compound & space group & system & theory & remark & net spin magnetization summed over all C sites [electrons] & net spin magnetization summed over all O sites [electrons] & net spin magnetization summed over all Si sites [electrons] \\
\hline
4H-SiC & P63mc & interstitial O, 4H polytype, charge -1, spin 1/2, about Cs symmetry & r²SCAN on HSE06 geometries & this charge is never the stable one; probably depends on the cell's size & 0.31 & 0.01 & 0.68 \\